At the optB88-vdW//rev-vdW-DF2 level, the formation of HCOO* and H* from HCOOH* on the Rh(111) slab with Cp preadsorbed at a surface density of 1.9 nm⁻² (1.57 nm² cell) (remark: the same calculation in rev-vdW-DF2 missed its lab check on clean surfaces' barriers; an adsorbed state may be short-lived) shows an intrinsic activation energy of the surface step, from the adsorbed reactant of 0.22 eV.
According to RPBE//rev-vdW-DF2, the reaction CH2C(CH2)NH* → CH2C(CH2)N* + H* on Ni-terminated δ-Ni2Si(100) (axes b < a < c) has an intrinsic activation energy of the surface step, from the adsorbed reactant of 1.27 eV.
At the RPBE//rev-vdW-DF2 level, the reaction MoO(PhEt)* → MoO* + PhEt* on Mo(321) (PhEt: ethylbenzene) shows an intrinsic activation energy of the surface step, from the adsorbed reactant of 0.52 eV.
According to r2SCAN+rVV10//rev-vdW-DF2, the reaction OCHNCHC(O)O* → OCHNCHCO* + O* on Cu(111) (remark: the same calculation in rev-vdW-DF2 missed its lab check) has an intrinsic activation energy of the surface step, from the adsorbed reactant of 1.04 eV.